- TlCdCrCl6 (P312), (11-20) face, 13.0-Å-thick slab: PBEsol ionization potential 6.32 eV
- MgCd2S3 (Cmc2_1), (100) face, 6.1-Å-thick slab: WC ionization potential 6.10 eV
- CdSn2O2Br2, N_{O} defect in a sheet, 10% N doping: LDA ionization potential 6.03 eV
- InSbSnS (R3m), (11-20) face, 9.5-Å-thick slab: r2SCAN ionization potential 4.82 eV
- MnSe2O5 (C2/c), (001) face, 7.6-Å-thick slab: HSE06 ionization potential 6.32 eV
- Sn3TeSe8, 2D form: vdW-DF2 ionization potential 6.22 eV
- MoSTe (Pmmn), 2D form, 2-layer slab: rev-vdW-DF2 ionization potential 5.22 eV
- In3PAs2 (Imm2), (100) face, 6.4-Å-thick slab: r2SCAN ionization potential 5.22 eV
- Mo3S2SeTe3 (Cm), sheet, 2 layers: LDA (remark: doubtful) ionization potential 5.41 eV
- MgHg2Te3 (Cmc2_1), (100) face, 6.9-Å-thick slab: TM ionization potential 5.57 eV
- calcium nitride chloride (P6_3/mmc), (11-20) face, 9.0-Å-thick slab: r2SCAN ionization potential 3.14 eV
- calcium orthosilicate (C2/c), (001) face, 11.9-Å-thick slab: HSE06 ionization potential 7.58 eV
- Sb2STe2 (P2/m), sheet, 3 layers: TPSS ionization potential 4.99 eV
- CsPO2H2 (Pnma), (010) face, 9.9-Å-thick slab: HSE06 ionization potential 6.38 eV
- CaHfO3 (R-3), (11-20) surface, 11.0 Å film: LDA ionization potential 6.41 eV
- ZrSe2I2 (C2/m), 2D form, 2-layer slab: LDA ionization potential 5.89 eV
- strontium selenite (P2_1/m), (001) face, 6.2-Å-thick slab: PBEsol ionization potential 5.66 eV
- CdZn3S4 (Cm), (010) face, 5.8-Å-thick slab: PBEsol ionization potential 6.15 eV
- Pb4SnSeTe4 (R-3m), (11-20) face, 9.0-Å-thick slab: LDA ionization potential 4.87 eV
- InGaPAs (Pmm2), (100) surface, 10.1 Å film: PBEsol ionization potential 4.95 eV
- K2CuCoH6 (P-3m1), (11-20) face, 11.1-Å-thick slab: LDA ionization potential 3.43 eV
- BiGaO3 (Pnma), (100) face, 8.4-Å-thick slab: LDA ionization potential 5.83 eV
- Hg3Zn2Te5 (Imm2), (100) face, 8.9-Å-thick slab: optB88-vdW ionization potential 5.13 eV
- BiSbTe3 (R3m), 2D form, 1 monolayer: PBEsol+D3 ionization potential 5.15 eV